Simulation summary

[r2SCAN meta-GGA] polar orthorhombic Hf₀.₅Zr₀.₅O₂ (space group 29) with cation-site Mg at 3.12% and compensating O vacancies on 1.56% of the O sublattice, Zr₁₆Hf₁₅MgO₆₃ SQS (one configuration), (001) film, in-plane strain 0% biaxial, single domain, long axis labelled 1, polarization axis labelled 3 with its sense taken from the fluorite parent (remark: not checked against measurements): elastic constant C11 = 351 GPa, elastic constant C22 = 388 GPa, elastic constant C33 = 391 GPa, elastic constant C23 = 127 GPa, elastic constant C13 = 104 GPa, elastic constant C12 = 134 GPa
[PBE0-D3(BJ)/SMD//B3LYP-D4 with no outer waters] aqueous conversion of [Ge(C2H4NO2)(OH)3(H2O)] (distorted octahedral, singlet, ligand bound by 1 amine N and 1 carboxyl O) to [Ge(C2H5NO2)(OH)4] (trigonal bipyramidal, singlet, ligand bound by 1 carboxyl O, protonated at amine N), balanced by liquid water; ligand, in any protonation state: glycinate (remark: not checked against measurements): standard Gibbs energy change at 25 °C = 1.4 kJ/mol